At the PBE0-D3(BJ)//ωB97X-D3(BJ) level, the gas-phase dissociative electron attachment e⁻ + Ni(CO)3(PF3) → Ni(CO)2(PF3)⁻ + CO (remark: not checked against measurements) shows a thermodynamic threshold energy at 0 K of -0.13 eV. According to PBE0-D3(BJ)//ωB97X-D3(BJ), the gas-phase dissociative electron attachment e⁻ + Ir(NMe2)2 → Ir(NMe2) + NMe2⁻ (remark: not checked against measurements) has a thermodynamic threshold energy at 0 K of 2.97 eV. According to ωB97M-V//ωB97X-D3(BJ), the reaction GaF₂I(g) + e⁻ → GaFI⁺(g) + F⁻(g) + e⁻ (remark: not checked against measurements) has a thermodynamic threshold energy at 0 K of 9.83 eV. According to r2SCAN-D4//ωB97X-D3(BJ), the gas-phase dissociative electron attachment e⁻ + GaMe2(CH2tBu) → GaMe(CH2tBu) + CH3⁻ (remark: not checked against measurements) has a thermodynamic threshold energy at 0 K of 3.08 eV.